| Formula | Space group | Case | Method | Volume [Å³ per atom] |
|---|---|---|---|---|
| GaAl2P3 | P3m1 | -1.6% biaxial strain in the (0001) plane | DFT-LDA | 19.4 |